{"formula": "strontium lead titanium oxide (SrPbTi2O6)", "sg": "#107", "xc": "SevenNet-0 (machine-learned potential)", "lowest optical phonon at the zone centre (negative if imaginary) [cm⁻¹]": 76.57}